First-principles data

Compound  Case  Method  Remark  Result
NO/Mo(111)  -  rev-vdW-DF2  -  shortest bond from adsorbate N to surface Mo 2.06 Å; shortest bond from adsorbate O to surface Mo 2.00 Å; N-O bond length within the adsorbate 1.42 Å
1,2,4-triazole adsorbed on bare β-Mo2N(001)  molecularly adsorbed at 0.69 per nm²  r²SCAN+rVV10  the surface is metastable, as it has a lower form  shortest bond from adsorbate N to surface Mo 2.22 Å; shortest bond from adsorbate C to surface Mo 2.23 Å; largest change in C-N bond length on adsorption 0.188 Å; largest change in N-N bond length on adsorption 0.128 Å; largest change in C-H bond length on adsorption 0.018 Å